Simulation summary

Q: What does r²SCAN give for ZnGeSiO$_{5}$ [P2/c]?
A: The density is 3.42 g cm⁻³, the energy relative to competing phases is 73 meV per atom and the cohesive energy is 5.20 eV per atom.

Q: What does r2SCAN+rVV10 give for Bi$_{2}$FeW [P-3m1]?
A: The density is 11.10 g cm⁻³, the energy relative to competing phases is 96 meV per atom, the cohesive energy is 4.51 eV per atom and the N(E$_{F}$) is 0.38 per eV per atom.

Q: What does r²SCAN give for FeYBC [Pmc2$_{1}$]?
A: The density is 5.33 g cm⁻³, the energy relative to competing phases is 141 meV per atom, the cohesive energy is 5.97 eV per atom and the N(E$_{F}$) is 0.18 per eV per atom.

Q: What does GGA-PBEsol give for TaHf$_{7}$Mg$_{3}$Na$_{3}$N$_{14}$ [R3]?
A: The density is 9.24 g cm⁻³ and the energy relative to competing phases is 50 meV per atom.

Task: estimate the r2SCAN+rVV10 result for PbSn3Te4 [Pm-3m].
Answer: density 6.88 g cm⁻³, energy relative to competing phases 5 meV per atom and cohesive energy 3.27 eV per atom

Q: What does r²SCAN give for RuBa$_{3}$P$_{3}$ [P1]?
A: The density is 5.12 g cm⁻³, the energy relative to competing phases is 127 meV per atom, the cohesive energy is 4.30 eV per atom and the N(E$_{F}$) is 0.11 per eV per atom.

Q: What does r²SCAN give for AlFeCo$_{2}$ [Fm-3m]?
A: The density is 7.36 g cm⁻³, the energy relative to competing phases is -8 meV per atom, the cohesive energy is 4.82 eV per atom and the N(E$_{F}$) is 0.23 per eV per atom.

Task: estimate the r²SCAN result for Sc2GaN3 [P2/m].
Answer: density 4.84 g cm⁻³, energy relative to competing phases 193 meV per atom and cohesive energy 5.69 eV per atom

Q: What does r²SCAN give for IrZn4C3 [P-3]?
A: The density is 8.25 g cm⁻³, the energy relative to competing phases is 79 meV per atom, the cohesive energy is 4.56 eV per atom and the N(E$_{F}$) is 0.23 per eV per atom.

Q: What does r2SCAN+U give for FeCuLu$_{2}$O$_{5}$ [P-6m2]?
A: The density is 7.67 g cm⁻³.

Q: What does r2SCAN+rVV10 give for Mo$_{2}$MgSe$_{7}$ [P1]?
A: The density is 5.62 g cm⁻³, the energy relative to competing phases is 258 meV per atom and the cohesive energy is 3.77 eV per atom.

Q: What does r²SCAN give for Ca3Ni4B4N3 [I4/mmm]?
A: The density is 4.69 g cm⁻³, the energy relative to competing phases is 16 meV per atom, the cohesive energy is 5.45 eV per atom and the N(E$_{F}$) is 0.33 per eV per atom.

Experiment gives Cu2O(SO4) (dolerophanite, C2/m) a density of 4.171 g/cm³ (298 K, X-ray diffraction).
Task: estimate the r2SCAN+U result for Cu$_{2}$O(SO$_{4}$) (copper(II) oxysulfate) [Fddd].
Answer: density 4.48 g cm⁻³

Task: estimate the r2SCAN+U result for AlCo$_{2}$LaO$_{5}$ [P3c1].
Answer: density 5.86 g cm⁻³

Q: What does r²SCAN give for ZrBeSiO$_{5}$ [P2$_{1}$/c]?
A: The density is 4.28 g cm⁻³, the energy relative to competing phases is 126 meV per atom and the cohesive energy is 6.71 eV per atom.

Q: What does r2SCAN+rVV10 give for HgCs$_{4}$P$_{2}$ [R-3m]?
A: The density is 4.31 g cm⁻³, the energy relative to competing phases is -58 meV per atom and the cohesive energy is 2.06 eV per atom.

Task: estimate the r²SCAN result for Ni$_{2}$Mn$_{3}$Si [Fd-3m].
Answer: density 6.77 g cm⁻³, energy relative to competing phases -40 meV per atom, cohesive energy 4.35 eV per atom and N(E$_{F}$) 0.53 per eV per atom

Q: What does r²SCAN give for Ru$_{2}$SrO$_{4}$ [I4/mmm]?
A: The density is 5.70 g cm⁻³, the energy relative to competing phases is 127 meV per atom and the cohesive energy is 5.27 eV per atom.

In experiments on TbH3 (hexagonal, P-3c1), the density is 6.81 g/cm³.
Q: What does r²SCAN give for TbH$_{3}$ (terbium(III) hydride) [P2$_{1}$3]?
A: The density is 7.57 g cm⁻³ and the energy relative to competing phases is 68 meV per atom.

Task: estimate the r²SCAN result for TiInN$_{2}$ [P3].
Answer: density 6.18 g cm⁻³ and energy relative to competing phases 67 meV per atom

Task: estimate the r²SCAN result for Hf$_{8}$C$_{2}$N$_{3}$ [C2/m].
Answer: density 13.10 g cm⁻³, energy relative to competing phases 90 meV per atom, cohesive energy 7.40 eV per atom and N(E$_{F}$) 0.37 per eV per atom

Task: estimate the r2SCAN+U result for Mn4Os2O9 [P-3c1].
Answer: density 7.31 g cm⁻³

Task: estimate the r²SCAN result for Li2BiIO5 [P-1].
Answer: density 5.90 g cm⁻³ and energy relative to competing phases 70 meV per atom

Q: What does r2SCAN+rVV10 give for HgCs$_{2}$P [R-3m]?
A: The density is 5.31 g cm⁻³, the energy relative to competing phases is 24 meV per atom and the cohesive energy is 1.90 eV per atom.